PuV2O7 [Pa-3] by r2SCAN => shear modulus 21 GPa, Young modulus 58 GPa
Sr2Ca3C3P2 [Pnma] by r2SCAN => calculated density 3.20 g cm⁻³, decomposition energy (negative if stable) 31 meV per atom, atomization energy per atom 4.71 eV atom⁻¹
GaZnEr [P6₃mc, #186] by r2SCAN => bulk modulus B0 85 GPa
ZnPtSi [F4̄3m, #216] by r2SCAN, harmonic => lowest Γ-point optical phonon frequency (r2SCAN, negative if imaginary) 190 cm-1, highest zone-centre mode frequency from r²SCAN, neglecting LO–TO splitting 237 cm-1, lowest cell-doubling phonon frequency (r2SCAN, negative if imaginary) 35 cm-1, r²SCAN minimum phonon frequency (negative if imaginary, otherwise set to 0) 0 cm-1, highest phonon frequency calculated with r2SCAN 282 cm-1, average phonon frequency ⟨ω⟩ calculated with r2SCAN 167 cm-1
Zn2PtO4 [P4122] by r2SCAN => calculated density 8.29 g cm⁻³, decomposition energy (negative if stable) -31 meV per atom, atomization energy per atom 4.06 eV atom⁻¹
monoclinic strontium orthosilicate by HSE06 => volume 14 Å^3/atom
ZnInGa2AsS4 [P1] by r2SCAN+rVV10 => formation enthalpy -0.7 eV atom⁻¹
ZnSe (zinc selenide) [P3̄m1, #164] by HSE06 => calculated band gap Eg 2.9 eV [measured: ZnSe (F-43m): band gap 2.6 eV (300 K)]